First-principles data

Ni$_8$PdAuSn$_2$ (No. 2); BEEF-vdW (remark: doubtful: it includes the strain energy of another functional's geometry); energy of mixing from Ni4AuSn and Ni4PdSn in the C2/m structure 1.425 meV/atom